DFT (PBEsol) run on RuSi (Pm-3m), randomly distributed substitutional Ru on Si sites, concentration 6% on the silicon sublattice, 2.8 per 100 sites overall finished: typical distance from Si to the nearest Si = 2.89 Å, typical distance from Si to the nearest Ru = 2.48 Å, typical distance from Ru to the nearest Ru = 2.87 Å
DFT (PBEsol) run on amorphous TiSi, melt-quenched (remark: a learned potential made the glass) finished: typical distance from Si to the nearest Si = 2.43 Å, typical distance from Si to the nearest Ti = 2.51 Å, typical distance from Ti to the nearest Ti = 2.84 Å
DFT (PBEsol) run on ZrSi (Cmcm), randomly located silicon vacancy defects (V_Si), concentration 12% on the silicon sublattice, 6.2 per 100 sites overall finished: typical distance from Si to the nearest Si = 2.42 Å, typical distance from Si to the nearest Zr = 2.70 Å, typical distance from Zr to the nearest Zr = 3.32 Å
DFT (PBEsol) run on PtSi (Pnma), randomly located silicon vacancy defects (V_Si), concentration 6% on the silicon sublattice, 3.0 per 100 sites overall (remark: the perfect host distorts too) finished: typical distance from Si to the nearest Si = 2.83 Å, typical distance from Si to the nearest Pt = 2.41 Å, typical distance from Pt to the nearest Pt = 2.83 Å
DFT (PBEsol) run on Mo5Si3 (I4/mcm), randomly located molybdenum vacancy defects (V_Mo), concentration 10% on the molybdenum sublattice, 6.2 per 100 sites overall finished: typical distance from Si to the nearest Si = 3.19 Å, typical distance from Si to the nearest Mo = 2.50 Å, typical distance from Mo to the nearest Mo = 2.68 Å